First-principles data

HSE06 hybrid DFT run on Sc3Ti3W2Zn4 in I4/mmm (remark: doubtful: the cell and its end members may not have kept one structure) finished: ΔE_mix vs. P4/mmm Ti3WZn2 and P4/mmm Sc3WZn2 = -4.019 meV atom⁻¹
r2SCAN+D3(BJ)-ATM run on ScTi5W2Zn4 in I4/mmm (remark: doubtful: the cell and its end members may not have kept one structure) finished: ΔE_mix vs. P4/mmm Ti3WZn2 and P4/mmm Sc3WZn2 = -37.99 meV atom⁻¹